{"formula": "HfZr3Sn4O12", "sg": "P1", "xc": "HSEsol", "calculated least direct gap [eV]": 2.61, "density [g/cm³]": 6.97, "energy above competing phases [meV/atom]": 55}
{"formula": "monoclinic CuTbSeS", "sg": "#14", "xc": "HSE06", "remark": "4f levels left out", "calculated least direct gap [eV]": 1.75, "calculated band gap with spin-orbit coupling [eV]": 1.70}